gaseous WO2(OMe), name: methoxodioxotungsten; ωB97X-D3(BJ); ZPE correction: 1.304 eV; minimum harmonic frequency ω_min: 42 cm⁻¹; highest harmonic vibrational frequency: 3151 cm⁻¹